DFT results

With DD-PBE0, we obtain for one N atom replacing one O atom in a-InGaZnO4 at a reduced density of 5.53 g/cm³ (remark: a learned potential made the glass; not checked against measurements, and a related check on crystals missed; a single hole may be bound too weakly) a site-to-site standard deviation of the +1/0 thermodynamic transition level of 0.60 eV, a site-to-site standard deviation of the 0/-1 thermodynamic transition level of 0.28 eV, a site-to-site standard deviation of the charge transition level ε(+1/0) relative to the VBM of 0.63 eV and a site-to-site standard deviation of the charge transition level ε(0/-1) relative to the VBM of 0.31 eV.